Calculated properties

Calculations on chalcopyrite CuInSe2 (I-42d) with optB88-vdW yield a computed energy gap between occupied and unoccupied states of 0.022 eV. Calculations on a chlorine dopant on a selenium site (site 2 of 2) in Cd1 Cu2 S1 Se3 Sn1 (Cm) (substitution level 1/12) with hybrid DFT (HSE06) yield a computed energy gap between occupied and unoccupied states of 0.434 eV, a net spin magnetization integrated over the cell of 1 μ_B and a maximum site-projected spin moment of 0.168 μ_B.